Ne₆₃Cu (Fm-3m) by rev-vdW-DF2 (remark: the magnetic order is undecided) → largest atomic moment 0.57 μB, magnetisation 0.01 T
Cr₅W₁₁ (Pm) by r2SCAN → largest atomic moment 1.63 μB, magnetisation 0.02 T, size of the spin polarisation at Fermi level 28 %, lead of parallel spins over the best other order -57 meV per magnetic atom
Ba8Ca7CdMo8F56 (P1) by r²SCAN+U (remark: the magnetic order is undecided) → largest atomic moment 1.73 μB, magnetisation 0.23 T, lead of parallel spins over the best other order 0.0 meV per magnetic atom
YbCrO3 (Pnma) by r²SCAN+U → largest atomic moment 2.35 μB, magnetisation 0.00 T, lead of parallel spins over the best other order -33 meV per magnetic atom; vs experimental value: ordered moment 2.8 μB (for Cr, 4.2 K)
Al₈In₃FeSb₁₂ (P1) by r²SCAN+rVV10 → largest atomic moment 3.51 μB, magnetisation 0.00 T, lead of parallel spins over the best other order -40 meV per magnetic atom
Cu₃Ce₃Sb₄ (I-43d) by r2SCAN (remark: the magnetic order is undecided) → largest atomic moment 1.00 μB, magnetisation 0.00 T
Ba7BiW16O48 (P1) by r²SCAN+U → largest atomic moment 0.48 μB, magnetisation 0.18 T, lead of parallel spins over the best other order 5 meV per magnetic atom
Co(ClO₄)₂ (cobalt(II) perchlorate) (R-3) by r2SCAN (remark: the magnetic order is undecided) → largest atomic moment 2.60 μB, magnetisation 0.24 T, lead of parallel spins over the best other order 0.0 meV per magnetic atom
GaFe₄Mn (P-1) by r2SCAN → largest atomic moment 3.43 μB, magnetisation 2.15 T, size of the spin polarisation at Fermi level 42 %, lead of parallel spins over the best other order 59 meV per magnetic atom
Cu₂₈TmLa₃O₄₈ (Fm-3) by r²SCAN+U (remark: 4f moments left out) → largest atomic moment 0.85 μB, magnetisation 0.00 T
Ga₃Fe₅ (Cmmm) by r2SCAN → largest atomic moment 2.78 μB, magnetisation 1.50 T, size of the spin polarisation at Fermi level 12 %, lead of parallel spins over the best other order 74 meV per magnetic atom
MnMg₃Te₄ (P-4m2) by r2SCAN → largest atomic moment 4.39 μB, magnetisation 0.00 T, lead of parallel spins over the best other order -49 meV per magnetic atom
Sn₂Ni₃Li₅O₁₀ (P1) by r²SCAN+U → largest atomic moment 1.67 μB, magnetisation 0.00 T, lead of parallel spins over the best other order -32 meV per magnetic atom
Sn₈Be₇MnSb₁₆ (I-4) by r2SCAN → largest atomic moment 4.18 μB, magnetisation 0.00 T, lead of parallel spins over the best other order -28 meV per magnetic atom
CoGa₂O₄ (cobalt gallate) (P4₁22) by r2SCAN → largest atomic moment 2.57 μB, magnetisation 0.24 T
V₂RhS₄ (C2/m) by r²SCAN+rVV10 → largest atomic moment 1.52 μB, magnetisation 0.00 T, size of the spin polarisation at Fermi level 0.00 %, lead of parallel spins over the best other order -117 meV per magnetic atom